We ran PBEsol ΔSCF on r2SCAN+rVV10 geometries on a C atom (bonded to H and 2 C; one of 5 alike) of intact adsorbed benzaldehyde on TiN(111) with a complete O monolayer at the would-be N positions and 1/3 ML of H bound to O (coverage = 1.08/nm2) (remark: its lab check passed, but had no case like this; an idealized termination; a bond of the surface opens) and found that its core-level C 1s binding energy (from the Fermi level, calibrated to one measured line) is 284.40 eV.
When a C atom (in C10H9Ru; bonded to H, 2 C and Ru, and to Ru of the surface) of the adsorbed product of the step RuCp2 → C10H9Ru* + H* (RuCp2 dissociates at a C-H bond of a ring) on Ru(0001) slab with an ordered (2×2) overlayer of O adatoms in threefold hcp positions (¼ monolayer) (coverage = 0.99/nm2) is calculated with PBEsol ΔSCF on r2SCAN+rVV10 geometries (remark: its lab check passed, but had no case like this; the product may have lower forms), the core-level C 1s binding energy (from the Fermi level, calibrated to one measured line) is 284.47 eV.
When a C atom (bonded to H, 2 C and Ir; C-C 1.44 to 1.53 Å, C-Ir 2.11 Å; one of 4 alike) of gaseous (1,5-cyclooctadiene)(ethylcyclopentadienyl)iridium (Ir(EtCp)(cod)) (isolated molecular species) is calculated with RPBE ΔSCF on r2SCAN+rVV10 geometries (remark: its lab check passed, but lacked some of these elements), the core-level C 1s binding energy (from the vacuum level, calibrated to one measured line) is 289.26 eV and the core-level C 1s binding-energy shift (relative to C bonded to 4 H in gaseous CH4) is -1.58 eV.
When a C atom (in C2H5Zn; bonded to 3 H and C) of reacted ZnEt2 (split into C2H5Zn (on Ir) and C2H5 (on Ir)) on adsorbate-free Ir(111) (coverage = 0.98/nm2) is calculated with r2SCAN ΔSCF on r2SCAN+rVV10 geometries (remark: its lab check passed, but had no case like this; other products may be lower), the core-level C 1s binding energy (from the Fermi level, calibrated to one measured line) is 283.69 eV.
We ran PBEsol ΔSCF on r2SCAN+rVV10 geometries on a C atom (in a molecule with no bond to the surface; bonded to 2 H and 2 C; one of 2 alike) of intact adsorbed BuPO3H2 on a-SiO2 with CH3 bonded to surface Si at 4.1 groups/nm² (coverage = 0.69/nm2) (remark: its lab check passed, but had no case like this; one small patch, and a learned potential made the glass) and found that its core-level C 1s binding energy (from the vacuum level of the adsorbate-free surface, calibrated to one measured line) is 289.82 eV.
When a C atom (in C3H8N; bonded to 3 H and N) of the adsorbed product of the step Hf(NEtMe)4 → Hf(NEtMe)3* + NEtMe* on clean (-111)-oriented monoclinic HfO2 surface (coverage = 0.76/nm2) is calculated with r2SCAN ΔSCF on r2SCAN+rVV10 geometries (remark: its lab check passed, but had no case like this; the product may have lower forms), the core-level C 1s binding energy (from the vacuum level of the adsorbate-free surface, calibrated to one measured line) is 290.10 eV.
We ran PBEsol ΔSCF on r2SCAN+rVV10 geometries on a C atom (bonded to 3 H and C; one of 2 alike) of intact adsorbed acetone on bare (100)-oriented silicon surface with asymmetric dimers in a primitive (2×2) pattern (coverage = 0.85/nm2) and found that its core-level C 1s binding energy (from the vacuum level of the adsorbate-free surface, calibrated to one measured line) is 289.43 eV.
We ran PBEsol ΔSCF on r2SCAN+rVV10 geometries on a C atom (bonded to 3 H and C; one of 2 alike) of gaseous diethylamine (HNEt2) (isolated molecular species) and found that its core-level C 1s binding energy (from the vacuum level, calibrated to one measured line) is 290.58 eV and its core-level C 1s binding-energy shift (relative to C bonded to 4 H in gaseous CH4) is -0.26 eV.